Computed values

Compound, System, Functional, Remark, Log10 of an upper bound on the high-pressure rate constant in s⁻¹ (200 °C), Log10 of an upper bound on the high-pressure rate constant in s⁻¹ (300 °C), Log10 of an upper bound on the high-pressure rate constant in s⁻¹ (400 °C)
gas-phase reaction Ni(C2H4)(CO)3 → Ni(C2H4)(CO)2 + CO, -, a collision-limit estimate on ωB97M(2)//PBE0-D3(BJ), not checked against measurements, 4.9, 7.1, 8.6
gas-phase reaction RuCp(allyl)(CO) → RuCp(CO) + allyl, -, a collision-limit estimate on r²SCAN-D4//PBE0-D3(BJ), not checked against measurements, -16.7, -10.2, -5.7
the gas-phase reaction FeCp2 → FeCp + Cp, -, a collision-limit estimate on ωB97M(2)//PBE0-D3(BJ), not checked against measurements; far from the other functionals; a ground state's spin is unsure, -44.7, -32.9, -24.6
gas-phase reaction AlBr3(NCMe) → AlBr3 + MeCN, NCMe: acetonitrile, a collision-limit estimate on r²SCAN-D4//PBE0-D3(BJ), not checked against measurements, 4.7, 7.0, 8.6
gas-phase reaction GeCl2 → GeCl + Cl, -, a collision-limit estimate on ωB97M-V//PBE0-D3(BJ), not checked against measurements, -27.7, -20.1, -14.8
gas-phase reaction GaCpCl2 → GaCpCl + Cl, -, a collision-limit estimate on ωB97M(2)//PBE0-D3(BJ), not checked against measurements, -27.2, -19.4, -14.0
gas-phase reaction Ni(PF3)3 → Ni(PF3)2 + PF3, -, a collision-limit estimate on PBE0-D3(BJ), not checked against measurements, 0.8, 3.8, 5.8
gas-phase reaction Y(SiH3)3 → Y(SiH3)2 + SiH3, -, a collision-limit estimate on r²SCAN-D4//PBE0-D3(BJ), not checked against measurements, -7.7, -3.4, -0.4
gas-phase reaction GaCl3(AsH3) → GaCl3 + AsH3, -, a collision-limit estimate on CCSD(T)//PBE0-D3(BJ), not checked against measurements, 11.5, 12.5, 13.1
gas-phase reaction GaCl2(NH2) → GaCl(NH2) + Cl, -, a collision-limit estimate on ωB97M(2)//PBE0-D3(BJ), not checked against measurements, -29.6, -21.4, -15.7
gas-phase reaction InMe2(NH2) → InMe(NH2) + Me, -, a collision-limit estimate on PBE0-D3(BJ), not checked against measurements, -10.1, -5.1, -1.5
the gas-phase reaction BH2(OEt) → BH2 + OEt, -, a collision-limit estimate on ωB97M(2)//PBE0-D3(BJ), not checked against measurements, -46.1, -34.7, -26.7
gas-phase reaction AlHBr2 → AlBr2 + H, -, a collision-limit estimate on ωB97M-V//PBE0-D3(BJ), not checked against measurements, -21.8, -15.1, -10.4
the gas-phase reaction Sr(MeCp)2 → Sr(MeCp) + MeCp, -, a collision-limit estimate on ωB97M(2)//PBE0-D3(BJ), not checked against measurements, -19.7, -12.8, -7.9
the gas-phase reaction TiCp2(OH)2 → TiCp2(OH) + OH, -, a collision-limit estimate on PBE0-D3(BJ), not checked against measurements, -15.2, -9.2, -5.1
gas-phase reaction ReCp(CO)2(NCMe) → ReCp(CO)2 + MeCN, NCMe: acetonitrile, a collision-limit estimate on CCSD(T)//PBE0-D3(BJ), not checked against measurements, -1.3, 2.0, 4.3